Computed values

Within r2SCAN+rVV10, a neutral Sb atom on Ge's site in clean Ge(001)-2×1, strained by −3.0% in its plane (1.20 nm² cell) (remark: includes a rearrangement of the surface; the reference has a trapped carrier, so it depends on that one's depth) is found to have an average distance from the antimony atom in the uppermost atomic layer to the host atoms bonded to it of 2.70 Å.